DFT results

Ga4IrLa (space group #63) was studied in DFT (r2SCAN), where its real part of the relative permittivity at 633 nm equals -5.7 and its ε″(633 nm) equals 22.

Within r2SCAN+U, Fe4CuSr10O20 (space group #87) is found to have a heat of formation of -2.43 eV per atom.

Within r2SCAN+U, U3ScO10 (space group #2) is found to have a ratio of bulk modulus to shear modulus of 2.24, a vl of 5.30 km/s, a shear-wave speed cs of 2.81 km/s, a Debye-averaged speed of sound of 3.14 km/s, a Debye temperature of 379 K and a minimum lattice thermal conductivity of 1.0 W/(m K).

Nb4MnC2S4 (space group #10) was studied in DFT (r2SCAN), where its ρ × λ (worst axis) equals 109 ×10⁻¹⁶ Ω m².

Within r2SCAN+rVV10, ZrPoS (space group P3m1) is found to have an unscreened free-electron (Drude) plasma energy of 1.68 eV, a minimum unscreened plasma energy over polarizations of 0.43 eV, a lowest-energy plasmon of 6.95 eV, a solar absorptance of an opaque sample of 57 %, a visible light transmission (VLT) through a 10 nm film of 51 % and a width of the hyperbolic frequency range of 0.02 eV.

MgCuSbSe3 (space group #11) was studied in DFT (r2SCAN), where its solar absorptance of an opaque sample equals 63 %, its visible light transmission (VLT) through a 10 nm film equals 32 %, its width of the hyperbolic frequency range equals 0.08 eV and its mean imaginary part of the interband dielectric function from 800 to 2500 nm equals 4.2.

Ag2SbF8 (space group C2/m) was studied in r2SCAN+rVV10, where its net spin moment equals 0.09 Bohr magnetons per atom.

RbAcSnS3 (space group P21/m) was studied in r2SCAN+rVV10, where its electron effective mass me* along the b direction equals 0.19 m₀, its electron m* at 4° relative to the a axis equals 3.8 m₀ and its electron effective mass at 4° from the normal to the ab plane equals 12 m₀.

Al2InN3 (space group #36) was studied in DFT (r2SCAN), where its distance to the convex hull equals 8 meV per atom, its E_coh equals 5.10 eV per atom and its theoretical density equals 4.92 g/cm^3.

SnTl4S4 (space group #14) was studied in r2SCAN+rVV10, where its closest Sn–S contact distance equals 2.40 Å and its closest Tl–S contact distance equals 2.98 Å.

In2ZnRh4Ni (space group #123) was studied in DFT (r2SCAN), where its unscreened free-electron (Drude) plasma energy equals 4.24 eV, its minimum unscreened plasma energy over polarizations equals 4.14 eV, its lowest-energy plasmon equals 17.44 eV, its localised surface plasmon Q factor (−ε1/ε2) for 633 nm light equals 0.15, its solar absorptance of an opaque sample equals 40 % and its visible light transmission (VLT) through a 10 nm film equals 22 %.

TaTi4N4 (space group #87) was studied in DFT (r2SCAN), where its bulk elastic modulus equals 270 GPa.

Ga4NiY (space group #63) was studied in DFT (r2SCAN), where its ρ × λ (worst axis) equals 25.4 ×10⁻¹⁶ Ω m².

Within r2SCAN+rVV10, VSe3 (space group P21/m) is found to have a DOS at the Fermi level of 0.36 per eV per atom.

Within r2SCAN shifted to the HSE06 gap, SnCuCsF6 (space group #149) is found to have a static refractive index n(0) of 1.44, an ε∞ of 2.08, an index of refraction at 589 nm of 1.47, an optical anisotropy Δn in the long-wavelength limit of 0.026, a birefringence at 589 nm of 0.043 and an absorption threshold for vertical transitions at α = 1 μm⁻¹ of 2.79 eV.

Within r2SCAN+rVV10, CuAgS6 (space group #12) is found to have a calculated band-gap energy of 0.00 eV.

TiCoPtZn (space group F-43m) was studied in DFT (r2SCAN), where its ⟨V_Bader⟩(Ti) equals 9.2 Å³, its ⟨V_Bader⟩(Co) equals 13.2 Å³, its ⟨V_Bader⟩(Pt) equals 21.2 Å³ and its ⟨V_Bader⟩(Zn) equals 11.4 Å³.

Within DFT (r2SCAN), Na3Pa2NbN6 (space group C2/m) is found to have a heat of formation of -1.26 eV per atom.

Within DFT (r2SCAN), Pd2AgS3 (space group #164) is found to have a stiffness coefficient c11 of 117 GPa, a stiffness coefficient c12 of 49.8 GPa, a stiffness coefficient c13 of 51.4 GPa, a stiffness coefficient c33 of 78.7 GPa, a stiffness coefficient c44 of 17.0 GPa and a stiffness coefficient c14 of 8.7 GPa.

Within DFT (r2SCAN), GaCaSrGeN (space group #11) is found to have a stiffness coefficient c11 of 126 GPa, a stiffness coefficient c12 of 29.7 GPa, a stiffness coefficient c13 of 34.1 GPa, a stiffness coefficient c22 of 150 GPa, a stiffness coefficient c23 of 20.8 GPa and a stiffness coefficient c33 of 87.3 GPa.

ZrI4 (zirconium tetraiodide) (space group #15) was studied in r2SCAN shifted to the HSE06 gap + SOC, where its calculated E_onset − Eg equals 0.18 eV, its absorption threshold for vertical transitions at α = 10 μm⁻¹ equals 2.69 eV, its direct contribution to the absorption coefficient at 589 nm equals 0.00 per μm and its theoretical maximum power conversion efficiency of a 0.5 μm thick solar cell from direct absorption equals 12.7 %.

Within DFT (r2SCAN), Na2(O2)Cl (space group C2/m) is found to have a hole effective mass along the b axis of 2.4 m₀ and a hole effective mass along the a axis of 2.4 m₀.

VTiO3 (space group #1) was studied in r2SCAN+U, where its net spin moment equals 0.00 Bohr magnetons per atom.

W2ZnLi2O8 (space group #2) was studied in DFT (r2SCAN), where its conduction-band effective mass at 13° from [101] equals 1.2 m₀, its electron mass in a direction 25° away from the perpendicular to the b–c plane equals 3.0 m₀ and its conduction-band effective mass at 15° from [011] equals 12 m₀.